[GGA-PBEsol] BeCu₂BrCl₃ (Cm), -2.4% equibiaxial strain in (010), other strain components zero: wavenumber of the lowest-lying optical phonon at the Brillouin zone centre (negative if imaginary) = 55.16 cm⁻¹
[MACE-MPA-0 (machine-learned potential)] CuGa₃P₂S₂ (P4̄m2): wavenumber of the lowest-lying optical phonon at the Brillouin zone centre (negative if imaginary) = 64.79 cm⁻¹
[HISS] Rb₂HgF₆ (Fm3̄m) (remark: doubtful: the run may have ended in a false, metastable or unconverged electronic or spin state): wavenumber of the lowest-lying optical phonon at the Brillouin zone centre (negative if imaginary) = -2174 cm⁻¹
[GGA-PBEsol] LiCdInSe₃ (Cm), biaxial ε_∥ = +1.2%, (001) plane: wavenumber of the lowest-lying optical phonon at the Brillouin zone centre (negative if imaginary) = 45.69 cm⁻¹
[GGA-PBEsol] Na₂SiS₃ (Cmc2₁), lattice fixed to that of Ag₂SiS₃: wavenumber of the lowest-lying optical phonon at the Brillouin zone centre (negative if imaginary) = -53.76 cm⁻¹, average high-frequency dielectric constant = 4.088, polarization-averaged long-wavelength refractive index = 2.022
[PET-OMat-S (machine-learned potential)] HfZr₂Cu (P4/mmm), +1.6% equibiaxial strain in (001), other strain components zero: wavenumber of the lowest-lying optical phonon at the Brillouin zone centre (negative if imaginary) = 93.13 cm⁻¹
[GGA-PBEsol] LuCuSi (P6₃/mmc): wavenumber of the lowest-lying optical phonon at the Brillouin zone centre (negative if imaginary) = -78.60 cm⁻¹
[LDA] Ni₂Ge (P6₃/mmc): wavenumber of the lowest-lying optical phonon at the Brillouin zone centre (negative if imaginary) = 99.91 cm⁻¹
[HSE06+D3] NaH₂N (P4̄2₁m), biaxial ε_∥ = -1.5%, (001) plane: wavenumber of the lowest-lying optical phonon at the Brillouin zone centre (negative if imaginary) = 142.4 cm⁻¹
[PET-OMat-S (machine-learned potential)] C49 HfSi₂ (Cmcm), biaxial ε_∥ = +1%, (010) plane: wavenumber of the lowest-lying optical phonon at the Brillouin zone centre (negative if imaginary) = 101.6 cm⁻¹
[PET-MAD-S 1.6 (machine-learned potential)] FeSi-type RuSi, -3% equibiaxial strain in (111), other strain components zero: wavenumber of the lowest-lying optical phonon at the Brillouin zone centre (negative if imaginary) = 131.6 cm⁻¹
[LDA] N (C222₁) (remark: doubtful: the cell isn't fully relaxed): wavenumber of the lowest-lying optical phonon at the Brillouin zone centre (negative if imaginary) = -57.52 cm⁻¹